Si dangling bond with mixed back-bonding (two O, one Si) near SiO2-covered Si(110), 1.4 Å into the amorphous SiO2 from interface 1, total charge 0, reaction: Si-H + NH3 → Si-NH2 + H2 by RPBE (remark: one path at one site in one model; an end point may not be fully relaxed; more than one step, with one saddle converged; not checked against measurements) → reverse energy barrier 2.07 eV
an O vacancy near the interface of amorphous Al2O3 on SnO(001), 2.7 Å into the amorphous Al2O3 from interface 1, total charge 0, reaction: the O vacancy + H2 → 2 H on its cations by HSE06+D3(BJ) (remark: one path at one site in one model; the products have a lower arrangement; not checked against measurements) → reverse energy barrier 1.55 eV, energy change of the reaction (products minus reactants) -1.06 eV
gallium dangling bond back-bonded to three nitrogen atoms near the interface of SiO2 on polar Al0.25Ga0.75N faces, 0.6 Å into the Al0.25Ga0.75N from interface 1, the metal face, (0001), of Al0.25Ga0.75N against SiO2, total charge 0, reaction: among the atoms of Ga-H + HF, a step that breaks Ga-H and F-H and forms Al-F and H-H by HISS (remark: one path at one site in one model; a more direct path may be much lower; an end point may not be fully relaxed; not checked against measurements) → reverse energy barrier 0.58 eV
hydroxylated anatase TiO2(001) with 4.7 terminal OH/nm², reaction O-H* + SiH2(NEt2)2 → O-SiH2(NEt2)* + HNEt2 (first ligand exchange), lateral cell area of 1.28 nm² by r2SCAN+rVV10 (remark: this method missed its lab check on barriers; a barrierless path may exist; a higher saddle may lie on the way; the saddle covers only a later part of the step; the saddle covers only part of the step) → E_a,rev (from adsorbed products) 0.53 eV
amorphous HfO2 surface bearing 6.7 OH per square nanometre, etch step *Hf + *OH + HF(g) + NH3(g) → *Hf-F + H2O(g) + NH3(g) (HF turning OH into H2O, with NH3 as the proton's relay), A = 1.19 nm² per surface cell by ωB97M-V//r2SCAN+rVV10 (remark: not checked against measurements; a higher saddle may lie on the way; one patch of a glass that a learned potential made; the product is barely a minimum; the saddle covers only a later part of the step; the saddle covers only part of the step) → reverse activation barrier relative to the adsorbed products 0.03 eV
clean (111)B surface of InAs with 2×2 reconstruction, reaction Ga(C2H5)3(g) → Ga(C2H5)2* + C2H5* (dissociative adsorption) at two atoms of one trimer (bare As and bare As), lateral cell area of 1.92 nm² by RPBE//r2SCAN+rVV10 (remark: r2SCAN+rVV10 missed its lab check on barriers; other bonds change too) → barrier for the reverse reaction 0.51 eV
α-cristobalite SiO2(101) with 4.9 single silanols per nm², etch step (*O)3Si(OH) + HF(g) + NH3(g) → (*O)3SiF + H2O(g) + NH3(g) (HF replacing OH, with NH3 as the proton's relay), 1.63 nm² cell by HSE06-D3(BJ)//r2SCAN+rVV10 (remark: r2SCAN+rVV10 missed its lab check on barriers; a higher saddle may lie on the way; the saddle covers only a later part of the step; the saddle covers only part of the step) → reverse activation barrier relative to the adsorbed products 0.76 eV
unpassivated, adsorbate-free Ge(001) surface, 2×1, reaction GeH4(g) → GeH3* + H* (dissociative adsorption; GeH3 goes to the B atom and H to the Ge atom) at the two atoms of one dimer (bare Ge and bare B), lateral cell area of 2.56 nm² by RPBE//r2SCAN+rVV10 (remark: r2SCAN+rVV10 missed its lab check on barriers; a barrierless path may exist; one fragment hasn't reached its own site; other bonds change too; the saddle may be that of another motion) → barrier for the reverse reaction 0.92 eV
near-interface Ge dangling bond (back bonds: 2 Ge, 1 O) in HfO2 on Ge(001), 0.4 Å into the Ge from interface 2, the lower (001) face of Ge against HfO2, total charge 0, reaction: among the atoms of Ge-H + HF, a step that breaks Ge-H, O-Hf, Hf-O, O-H and Hf-F and forms Ge-F, Hf-O and H-H by r²SCAN (remark: one path at one site in one model; a more direct path may be much lower; an end point may not be fully relaxed; may include a change elsewhere in the stack; the climb out of an intermediate well exceeds this barrier; more than one step, with one saddle converged; not checked against measurements) → reverse energy barrier 0.21 eV
(0001) face of beta-Si3N4 bearing 6.0 fluorine atoms and 6.0 NH groups per square nanometer, etch step (*N)2SiF2 + H2O(g) → (*N)SiF2(OH) + *NH (H2O breaking the Si-N back bond; once the site has reacted with 1 HF; the site also has a dative bond to *NH2), 1.50 nm² slab model by HSE06-D3(BJ)//r2SCAN+rVV10 with a CCSD(T) cluster correction (remark: r2SCAN+rVV10 missed its lab check on barriers; a higher saddle may lie on the way; a lower path may exist; other bonds change too) → reverse activation barrier 1.98 eV
Si dangling bond (backed by three N) near the SiO2/Si3N4 interface, 2.0 Å into the amorphous Si3N4 from interface 1, total charge +1, reaction: Si-H → bare Si + H on a nearby anion by r²SCAN (remark: one path at one site in one model; not checked against measurements) → reverse energy barrier 0.47 eV
dangling bond on an N atom bonded to three Ga, near the HfO2–GaN(0001) interface, 1.2 Å into the GaN from interface 2, the N face, (000-1), of GaN against HfO2, total charge 0, reaction: N• + H2 → N-H + H by HISS (remark: one path at one site in one model; the released atom ends up bonded, not free; the products have a lower arrangement; not checked against measurements) → reverse energy barrier 2.64 eV, energy change of the reaction (products minus reactants) -2.31 eV